We ran PET-MAD-S 1.6+D3(BJ) (machine-learned potential) on a two-dimensional crystal of tetragonal bismuth oxyiodide (3 layers) and found that its cleavage energy is 0.28 J/m².

We ran r²SCAN+D3(BJ) on a two-dimensional crystal of ordered W0.5Mo0.5SSe in Cm (2 layers) and found that its cleavage energy is 0.47 J/m².